DFT results

[PBEsol ΔSCF on r2SCAN+rVV10 geometries] clean (110) surface of RuAl, surface Ru atom (bonded to 6 Al and 4 Ru, and to Cl of the adsorbate; level with the adsorbate-free surface's top heavy atom; one of 3 alike) beside reacted WCl5 (split into Cl3W (on Al and Ru) and 2 × Cl (on Al and Ru)), surface concentration Γ = 1.00 nm⁻² (remark: its lab check passed, but had no case like this; other products may be lower): core-level Ru 3d5/2 binding-energy shift (relative to the substrate's own line) = -0.02 eV